Formula; Space group; Method; Density of states within about 0.4 eV of the Fermi level [states/eV per atom]
Ga2GeO; Fdd2, orthorhombic; DFT (PBEsol); 0.114
Pd-Cu compound PdCu19; P4/mmm, tetragonal; DFT (r2SCAN); 0.293